DFT results

Compound	Symmetry	System	Theory	Remark	Result
silicon	Fd3̄m	S on an interstitial site at the Frank sessile partial dislocation of interstitial type, Burgers vector 1/3⟨111⟩, line along ⟨110⟩, fault plane (111), core structure: 5/7 ring, with every atom fourfold, one defect per 15.4 Å of line	r²SCAN	this method missed its lab check	binding energy to the dislocation (positive if they attract, charge 0) 2.22 eV
gallium arsenide	F4̄3m	Ga replacing As at a full screw dislocation, Burgers vector 1/2⟨110⟩, line along ⟨110⟩, core structure: glide set, reconstructed with a double period, one defect per 16.0 Å of line	r²SCAN	this method missed its lab check in Si	binding energy to the dislocation (positive if they attract, Fermi level 0.14 eV above the valence band) 1.59 eV; binding energy to the dislocation (positive if they attract, Fermi level 0.79 eV above the valence band) 1.13 eV
gallium nitride	P6₃mc	Si_Ga at an a-type edge threading dislocation, Burgers vector 1/3⟨11-20⟩, line along [0001], glide plane (1-100), core structure: 5/7 ring, one defect per 10.4 Å of line	r²SCAN	this method missed its lab check in Si	binding energy to the dislocation (positive if they attract, Fermi level 1.14 eV above the valence band) 0.91 eV; binding energy to the dislocation (positive if they attract, Fermi level 1.99 eV above the valence band) 1.82 eV
molybdenum	Im3̄m	Hf replacing Mo at a ⟨100⟩ dislocation of edge character, Burgers vector ⟨100⟩, line along ⟨011⟩, glide plane (011), one defect per 8.9 Å of line	r²SCAN on PBEsol geometries	this method missed its lab check in other metals	binding energy to the dislocation (positive if they attract) 0.93 eV